YCuSe2 (yttrium copper selenide) (P3m1, no. 156), (11-20) surface plane, 6.1-Å-thick slab | DFT (PBEsol) | valence band maximum below the vacuum level 4.6 eV
KLiZnTe2 (potassium lithium zinc telluride) (C2/m, no. 12), (100) surface plane, 6.0-Å-thick slab | HSE12 | valence band maximum below the vacuum level 4.4 eV
BaCa2P2 (barium calcium phosphide) (P-3m1, no. 164), (10-11) surface plane, 3.6-Å-thick slab | HISS | valence band maximum below the vacuum level 3.6 eV
ScCuSe2 (scandium copper selenide) (C2/m, no. 12), (100) surface plane, 12.5-Å-thick slab | hybrid DFT (HSE06) | valence band maximum below the vacuum level 5.3 eV
MgCdZn2Te4 (R3m), (11-20) surface, 11.0 Å film | DFT (LDA) | valence band maximum below the vacuum level 5.4 eV
InBNP (010) (Cm, no. 8), 4.5-Å-thick slab | vdW-DF2 | valence band maximum below the vacuum level 5.0 eV
SrMgSn intermetallic (Pnma, no. 62), (001) surface plane, 13.1-Å-thick slab | DFT (r2SCAN) | valence band maximum below the vacuum level 2.4 eV
AuBa2O2Br (11-20) (R-3m, no. 166), 4.3-Å-thick slab | r2SCAN+D4 | valence band maximum below the vacuum level 3.5 eV
columbite-type SnO2 (110), 3.7-Å-thick slab | DFT (LDA) | valence band maximum below the vacuum level 8.0 eV; vs experiment: SnO2 (P42/mnm): ionisation energy 8.6 eV
Na2PdH6 (sodium palladium hydride) (Fm-3m, no. 225), (111) surface plane, 4.2-Å-thick slab | HSE12s | valence band maximum below the vacuum level 6.4 eV
BaGa3 intermetallic (P6_3/mmc, no. 194), (10-11) surface plane, 3.6-Å-thick slab | hybrid DFT (HSE06) | valence band maximum below the vacuum level 4.0 eV
Sn2Se3Te (Pm, no. 6), 2D slab, 1 layer thick | rev-vdW-DF2 (remark: doubtful) | valence band maximum below the vacuum level 5.7 eV
BaIrAlO6 (barium iridium aluminum oxide) (P312, no. 149), (11-20) surface plane, 10.1-Å-thick slab | TM | valence band maximum below the vacuum level 5.6 eV
In4Se3S, Ga at the In position (site 1 of 4) in a sheet, dopant: Ga, 6.25% | PBEsol+D3(BJ) | valence band maximum below the vacuum level 6.0 eV
CsRb4F5 (cesium rubidium fluoride) (C2/m, no. 12), (100) surface plane, 17.4-Å-thick slab | DFT (r2SCAN) | valence band maximum below the vacuum level 5.4 eV
Na5BrI4 (I4/mmm), (100) surface, 9.0 Å film | DFT (r2SCAN) | valence band maximum below the vacuum level 5.9 eV
AgAlO2 (silver aluminum oxide) (I-42d, no. 122), (110) surface plane, 7.0-Å-thick slab | BLYP | valence band maximum below the vacuum level 5.6 eV
Al2NP (010) (Cm, no. 8), 5.2-Å-thick slab | hybrid DFT (HSE06) | valence band maximum below the vacuum level 5.8 eV
Mg2AgGaS4 (I-42m), (100) surface, 8.5 Å film | DFT (LDA) | valence band maximum below the vacuum level 6.2 eV
Rb2NaRhF6 (rubidium sodium rhodium fluoride) (Fm-3m, no. 225), (110) surface plane, 9.0-Å-thick slab | DFT (LDA) | valence band maximum below the vacuum level 4.9 eV
BaScAuS3 (barium scandium gold sulfide) (Cmcm, no. 63), (110) surface plane, 7.6-Å-thick slab | DFT (PBEsol) | valence band maximum below the vacuum level 5.1 eV
FeAgCs2Cl6 double perovskite (110), 14.3-Å-thick slab | AM05 (remark: not the ground state) | valence band maximum below the vacuum level 5.5 eV
LiTlZnSe2 (lithium thallium zinc selenide) (C2/m, no. 12), (010) surface plane, 8.3-Å-thick slab | HSE12+SOC | valence band maximum below the vacuum level 5.6 eV
In4NP2As (010) (Cm, no. 8), 8.0-Å-thick slab | r2SCAN+rVV10 | valence band maximum below the vacuum level 5.4 eV
Ba2Au2Sn (Immm), (100) surface, 4.8 Å film | hybrid DFT (HSE06) | valence band maximum below the vacuum level 2.7 eV
CrGaSe3 (P21/m), sheet, 2 layers | DFT (LDA) | valence band maximum below the vacuum level 5.7 eV
Mg2SeTe (I-42d), (110) surface, 13.1 Å film | HISS | valence band maximum below the vacuum level 6.8 eV
SrWO4 (strontium tungsten oxide) (Cmc2_1, no. 36), (110) surface plane, 11.2-Å-thick slab | hybrid DFT (HSE06) | valence band maximum below the vacuum level 7.1 eV
GaSe, sheet | DFT (r2SCAN) | valence band maximum below the vacuum level 6.0 eV
CsS3 (P-1), (010) surface, 9.1 Å film | hybrid DFT (HSE06) | valence band maximum below the vacuum level 4.7 eV
HfGeO4 (100) (P-42_1m, no. 113), 4.6-Å-thick slab | TASK | valence band maximum below the vacuum level 8.1 eV
Pb6S2SeTe3 (010) (C2/m, no. 12), 13.2-Å-thick slab | r2SCAN+rVV10 | valence band maximum below the vacuum level 4.8 eV